Computed values

According to r²SCAN, Bi$_3$Ba$_4$SiO$_{12}$ [R-3] (wavelength: 555, thickness: 200) has a contrast of the reflectance between polarisations at 555 nm of 12 points.
According to r²SCAN+rVV10, AuCu2NbTe4 [P-42m] has an energy of formation of -0.31 eV/atom.
According to G₀W₀@r²SCAN, GaKTe$_2$ [I4/mcm] has a least direct gap by G0W0 from r2SCAN of 2.11 eV and an excess of the least direct gap over the band gap by G0W0 from r2SCAN of 0.26 eV.
According to r²SCAN+rVV10, the (112) Zn$_3$AsP surface [I4$_1$/acd] has a surface energy of 0.51 J/m2.